First-principles data

compound & space group & case & method & remark & result \\
\hline
TaNb2MoC4 & P-1 & C2/m order & r2SCAN+SOC & - & electronic density of states near the Fermi level (within about 0.4 eV) 0.348 states/eV per atom \\
tetragonal TlAlPo2 & No. 140 & - & rSCAN & - & enthalpy of formation -0.36 eV atom⁻¹ \\
rhombohedral TlFeH6 (thallium iron hydride) & No. 148 & - & DFT-r2SCAN & not the ground state & magnetization M 0.26 μ_B/atom \\
triclinic C10H12O8 & No. 2 & - & MGGAC & doubtful & hole conductivity effective mass (directional harmonic mean) 5.964 m_0 \\
Cd5Sn3 & P4/mmm & - & DFT-HSE06 & doubtful: it relaxed to a cell whose proportions differ from the given one's by over 8% & lowest q = 0 optical phonon frequency ν_opt (minus sign if imaginary) -26.37 1/cm \\
rhombohedral Sb3Se4 & No. 166 & - & rev-vdW-DF2 & - & atomic volume 27.1 Å³ per atom \\
In2Al4P5Sb & P3m1 & - & DFT-PBEsol & - & atomic volume 23.4 Å³ per atom \\
Nb4CrMoB4 & P4/m & - & rev-vdW-DF2 & - & atomic volume 11.8 Å³ per atom \\
trigonal Re2Se3Te & No. 156 & - & rev-vdW-DF2 & - & enthalpy of formation 0.00 eV atom⁻¹ \\
Ti5CuNi2 & P42/mmc & - & BEEF-vdW & - & electronic density of states near the Fermi level (within about 0.4 eV) 1.551 states/eV per atom \\
tetragonal NpFe2Si2 (neptunium iron silicide) & No. 139 & +1.5% biaxial strain parallel to (001) & MACE-MPA-0 (machine-learned potential) & - & elastic strain energy 4.001 meV/atom; average in-plane normal stress (+ tensile, − compressive) 2.885 GPa \\
monoclinic Na-Cd-Sn compound Na6CdSn2 & No. 12 & under 2 GPa pressure & DFT (LDA) & - & computed E_gap 0.00 eV \\
YAl3O6 & R-3 & - & vdW-DF & - & CBM effective mass 0.47 m_0 \\
LiCrSe2 & P-3m1 & - & r2SCAN0 & - & computed E_gap 2.31 eV \\
rhombohedral Zn2In2S5 (zinc indium sulfide) & No. 160 & under biaxial strain of -2.25% in the (11-20) plane, other dimensions fixed & SevenNet-l3i5+D3(BJ) (machine-learned potential) & - & elastic strain energy 9.666 meV/atom; average in-plane normal stress (+ tensile, − compressive) -3.348 GPa \\
cubic Sr-Pb compound SrPb3 & No. 221 & - & DFT-HSE06 & doubtful & electronic density of states near the Fermi level (within about 0.2 eV) 0.304 states/eV per atom; average electron speed at the Fermi level 4.929 10⁵ m/s \\
hexagonal Zr6ZnSb2 (zirconium zinc antimonide) & No. 189 & under 3 GPa pressure & DFT-PBEsol & - & computed E_gap 0.00 eV \\
orthorhombic Mg3RuPd2InPb2 & No. 38 & - & DFT-HSE06 & - & enthalpy of formation -0.36 eV atom⁻¹ \\
rhombohedral CsScS2 (cesium scandium sulfide) & No. 166 & - & DFT-PBEsol & - & hole conductivity effective mass (directional harmonic mean) 0.481 m_0 \\
tetragonal Zr-Fe-In compound ZrFe2In & No. 123 & - & DFT-PBEsol & - & lowest q = 0 optical phonon frequency ν_opt (minus sign if imaginary) 130.9 1/cm \\
tetragonal CaWMnP2 (calcium tungsten manganese phosphide) & No. 119 & - & PET-OMat-S (machine-learned potential) & doubtful: it relaxed to a cell whose proportions differ from the given one's by over 8%; without LO-TO splitting & top zone-centre optical mode 357 1/cm \\
orthorhombic Ta-Ir-Zn compound Ta4IrZn3 & No. 47 & - & DFT-PBEsol & - & atomic volume 15.5 Å³ per atom \\
rhombohedral Ag-Ni-Cu-Al compound AgNi3Cu3Al & No. 160 & - & DFT-PBEsol & - & electronic density of states near the Fermi level (within about 0.2 eV) 0.558 states/eV per atom \\
tetragonal NaPrRuH6 (sodium praseodymium ruthenium hydride) & No. 129 & - & r2SCAN+SOC & - & magnetization M 0.22 μ_B/atom \\
orthorhombic Mn-Fe-Pd-Ni compound MnFe3Pd3Ni & No. 25 & - & DFT-r2SCAN & doubtful: the average over energy may be far from the value at the Fermi level itself, and can even change the other way & electronic density of states near the Fermi level (within about 0.2 eV) 0.606 states/eV per atom \\
rhombohedral TlUF6 (thallium uranium fluoride) & No. 148 & - & PBEsol+SOC & - & maximum site-projected spin moment 0.835 Bohr magnetons; maximum on-site orbital magnetic moment (absolute value) 0.949 Bohr magnetons \\
rhombohedral Bi4SeS2 & No. 166 & - & MACE-MPA-0 (machine-learned potential) & doubtful: it includes the strain energy of another functional's geometry & enthalpy of formation -0.25 eV atom⁻¹ \\
Mn2N & Pnnm & +1% biaxial strain in the (001) plane & WC & - & computed E_gap 0.00 eV \\
Co2IrNi3Ga2 & P-4m2 & +1.5% biaxial strain in the (001) plane, other dimensions held & AM05 & - & electronic density of states near the Fermi level (within about 0.2 eV) 1.016 states/eV per atom; electron spin polarization in an energy window around E_F -58.32 %; maximum site-projected spin moment 1.542 Bohr magnetons \\
rhombohedral ZrSHCl & No. 160 & - & r2SCAN+D3(BJ) & - & length of lattice vector a 3.497 angstrom; c lattice constant 19.17 angstrom; mass per unit volume 3.920 g/cm^3; nearest-neighbor distance averaged over all atoms 2.311 angstrom \\
Ag5PO4F2 & Amm2 & +3% uniaxial strain along [100] & DFT-HSE06 & - & maximum distance from F to its first-shell neighbors 2.657 angstrom; mean lateral strain ε_lat -1.366 % \\
monoclinic Mn-Pd-Ni compound Mn2PdNi3 & No. 10 & - & RPA@PBEsol & doubtful: it includes the strain energy of another functional's geometry & enthalpy of formation -0.12 eV atom⁻¹ \\